Simulation summary

According to GGA-PBEsol, MoW5Ta4 (space group P4/mmm) has a theoretical band gap Eg of 0.00 eV.